Calculated properties

compound  space group  system  method  remark  solution energy (without zero-point energy) [eV]
AlSc  Pm-3m, no. 221  interstitial boron (Bᵢ), lowest-energy site, B coordinated by 2 Al and 4 Sc, referenced to α-rhombohedral B  r2SCAN+rVV10 on rescaled r2SCAN geometries  not checked against measurements  0.99